DFT results

We ran r2SCAN+rVV10 on initially bare α-MoO3(010), after replacing 7.0 O per nm² by S (1.29 nm² slab cell) (remark: from a provisional projection; the slab may be too thin) and found that its mean ICOHP of the intact Mo–O back bonds before modification, for surface Mo bonded to 1 S of the added atoms is -5.58 eV and its post-modification mean ICOHP of surviving back bonds to O at surface Mo bonded to 1 added S is -5.72 eV.
We ran r2SCAN+rVV10 on initially bare amorphous InGaZnO4, after adsorbing 3.4 HCl per nm² (1.16 nm² cell) (remark: a rebuilt layer, which a real surface needn't reach; from a provisional projection; one patch of a glass that a learned potential made) and found that its mean ICOHP of the intact Zn–O back bonds before modification, for surface Zn bonded to 1 Cl of the added atoms is -2.01 eV and its post-modification mean ICOHP of surviving back bonds to O at surface Zn bonded to 1 added Cl is -1.82 eV.
When initially bare α-quartz SiO2(0001), closed by siloxane bridges, after replacing 2.8 O per nm² by S (1.44 nm² slab cell) is calculated with r2SCAN+rVV10 (remark: from a provisional projection), the average ICOHP of the intact Si–O back bonds before surface modification (lifted surface Si bonded to 2 added S) is -9.14 eV and the bond-averaged ICOHP after modification between a lifted surface Si bound to 2 added S and the O neighbours to which it is still back-bonded is -8.11 eV.
When anatase TiO2(001), initially bare, in which S has replaced 10.9 O nm⁻² (1.28 nm² slab cell) is calculated with r2SCAN+rVV10 (remark: a rebuilt layer, which a real surface needn't reach; from a provisional projection; the starting surface has a lower form), the mean ICOHP of the intact Ti–O back bonds before modification, for surface Ti bonded to 2 S of the added atoms is -4.20 eV and the post-modification mean ICOHP of surviving back bonds to O at surface Ti bonded to 2 added S is -4.29 eV.